Calculated properties

Al5 Na17 O16 [Cm, No. 8]; DFT (r2SCAN); calculated smallest direct band-gap energy E_g,dir: 3.25 eV
Ir1 Mo3 Ta4 [Pmmm, No. 47]; DFT (r2SCAN); elastic stiffness C44: 149 GPa; elastic stiffness C55: 82.3 GPa; elastic stiffness C66: 95.0 GPa
P2 Pd3 S2 Se6 [P-3m1, No. 164]; r2SCAN+rVV10 shifted to the HSE06 gap; calculated excess of the optical onset over the energy gap: 0.22 eV; direct absorption onset at α = 10 μm⁻¹: 2.76 eV; direct absorption coefficient at 589 nm: 0.00 per μm; limiting efficiency of a 0.5-micrometre-thick solar cell based on the direct absorption spectrum: 14.8 %
Ru4 Sc1 Y1 [F-43m, No. 216]; DFT (r2SCAN); bulk modulus B_0: 181 GPa
thallium tetrathiophosphate (Tl3PS4) [Pnma, No. 62]; r2SCAN+rVV10; bulk modulus B_0: 23 GPa
B2 Ba1 Br8 [C2/c, No. 15]; r2SCAN+rVV10; B quadrupolar coupling constant C_Q (absolute value): 0.599 MHz; position of the highest-frequency peak in the boron NQR spectrum: 0.321 MHz
AsP3 [R3m]; r2SCAN+SOC; SOC-induced valence-band spin splitting: 0.00 meV; conduction-band spin splitting: 12 meV
CaPtZn4 [F-43m]; hybrid DFT (HSE06); calculated band gap E_g: 0.14 eV
Co1 F5 Tl1 [C2/c, No. 15]; r2SCAN+U; energy above the convex hull: 25 meV per atom; crystallographic density D_x: 5.89 g/cm3; E_form (SOC): -2.123 eV per atom
C1 Fe1 Y2 Zn1 [P4/mmm, No. 123]; DFT (r2SCAN); maximum spin moment within an atomic sphere: 1.91 μ_B
Br3 F1 Np1 [Ima2, No. 46]; r2SCAN+rVV10; effective density of states for holes at T = 300 K: 2e+20 cm⁻³; separation of the two highest valence bands in the VBM spin channel: 0.06 eV; energy spacing ΔE between the α- and β-spin valence-band tops: 0.39 eV
Y3AuGa3 [C2/m]; DFT (r2SCAN); absorptive part of the interband relative permittivity at 0.5 eV: 43; absorptive part of the interband relative permittivity at 0.75 eV: 46; absorptive part of the interband relative permittivity at 1 eV: 37; absorptive part of the interband relative permittivity at 1.25 eV: 29; absorptive part of the interband relative permittivity at 1.5 eV: 21; absorptive part of the interband relative permittivity at 2 eV: 14
Cr2 Fe1 O24 P6 V3 [P1, No. 1]; r2SCAN+U; energy above the convex hull: 56 meV per atom; crystallographic density D_x: 3.47 g/cm3
Ac1 N4 V1 Zn2 [I-42m, No. 121]; DFT (r2SCAN); zinc 3d occupation number per atom: 9.9; DOS-weighted average of E − E_VBM over occupied Zn 3d states: -6.51 eV; actinium 6d occupation number per atom: 1.5; DOS-weighted average of E − E_VBM over occupied Ac 6d states: -3.19 eV; actinium 5f occupation number per atom: 0.5; DOS-weighted average of E − E_VBM over occupied Ac 5f states: -2.76 eV
Au1 O2 Rb1 Tl2 [Pnnm, No. 58]; r2SCAN+SOC; SOC-induced valence-band spin splitting: 0.00 meV; valence-band spin-splitting strength α_v: 0.00 eV Å; conduction-band spin splitting: 0.00 meV; conduction band spin splitting parameter α_c: 0.00 eV Å
Al1 Ca2 Ge3 Ni4 [P-4m2, No. 115]; DFT (r2SCAN); unscreened free-carrier plasma energy ħω_p: 4.67 eV; minimum Drude plasma frequency over polarization directions: 3.82 eV; lowest plasmon energy ħω_pl: 15.65 eV; −Re(ε)/Im(ε) at a wavelength of 633 nm: 0.49; solar absorptance α_s (opaque): 35 %; visible light transmittance of a 10 nm film: 36 %